According to HSE, cubic Cs2NaRhI6 (Fm-3m, cubic) has a calculated least direct gap of 1.45 eV, a calculated band gap with spin-orbit coupling of 1.25 eV and a calculated least direct gap with spin-orbit coupling of 1.40 eV.
According to r2SCAN+U, rhombohedral Sr3GdCoO6 (R-3c, rhombohedral) has an electron density of states mass of 17 m_e, an effective density of conduction states at 300 K of 1.8e+21 per cm³, a distance to the next conduction band of its spin of 0.00 eV, a distance to the conduction bottom of the other spin of 0.01 eV, a hole mass of 2.6 m_e and a hole density of states mass of 1.7 m_e.
According to r²SCAN, Mg4AgSn (C2/c) has a permittivity at 633 nm (ε1) of -22 and a permittivity at 633 nm (ε2) of 27.
At the r²SCAN level, hexagonal Sc3Al3C2O5 (P63/mmc, hexagonal) shows a mean electron mass of 0.56 m_e.
At the r²SCAN level, tetragonal TiRuRh2 (P4/mmm, tetragonal) shows an interband ε2 (3 eV) of 28 and an interband ε2 (5 eV) of 7.7.
At the r2SCAN+U shifted to the HSE06 gap level, orthorhombic CsSrMoF6 (Imma, orthorhombic) shows a refractive index at long wavelengths of 1.53, an electronic permittivity of 2.34, a refractive index at 589 nm of 1.54, a birefringence at long wavelengths of 0.019, a birefringence at 589 nm of 0.020 and a Abbe number of 62.
According to r²SCAN, orthorhombic EuRhH5 (P212121, orthorhombic) has a net moment of 1.00 μB/atom.
According to r²SCAN, monoclinic Ba3In2 (C2/c, monoclinic) has a mean Bader charge (Ba) of 1.03 e and a mean Bader charge (In) of -1.55 e.
According to r2SCAN+rVV10, tetragonal Rb2TlBr5 (I4mm, tetragonal) has a field gradient Vzz (Rb) of 0.56 ×10²¹ V/m², a field gradient's asymmetry (Rb) of 0.33, a quadrupole coupling size (Rb) of 1.79 MHz, a highest NQR line (Rb) of 0.913 MHz, a field gradient Vzz (Tl) of 8.20 ×10²¹ V/m² and a field gradient's asymmetry (Tl) of 0.00.
According to r2SCAN+rVV10 shifted to the HSE06 gap, monoclinic GdDyBr6 (C2, monoclinic) (remark: 4f levels left out) has an onset of direct absorption at 1 per μm of 4.88 eV, a calculated onset above band gap of 0.23 eV, an onset of direct absorption at 10 per μm of 5.77 eV, a direct absorption at 589 nm of 0.00 per μm and an efficiency of an ideal solar cell 0.5 μm thick by direct absorption of 0.0 %.
At the r²SCAN level, CaFe4B4 (P42/n) shows a volume of 10.6 Å³/atom.
According to r²SCAN, AgSn4 (P4/nbm) has a unscreened plasma energy of free electrons of 6.61 eV, a lowest plasmon of 12.98 eV, a plasmonic quality −ε1/ε2 at 633 nm of 1.0, a sunlight absorbed by an opaque piece of 21 %, a daylight through a 10 nm film of 16 % and a width of hyperbolic range of 0.00 eV.